Computed values

We ran PBEsol on the (001) facet of Sn₆InRh₄ in I4̄2m, tetragonal (4.8 Å thick film) and found that its surface energy per unit area is 1.18 J/m².
We ran WC on the (11-20) surface of Ag3Cu4 in R-3m (6.8 Å film) (remark: doubtful: it includes the strain energy of another functional's geometry) and found that its surface energy per unit area is 1.50 J/m².